First-principles data

NiMnBaSbAs in C222₁ by vdW-DF-cx (remark: doubtful: it includes the strain energy of another functional's geometry) → ΔH_mix relative to BaMnNiAs₂ (I4̄m2) and BaMnNiSb₂ (I4̄m2) 10.02 meV atom⁻¹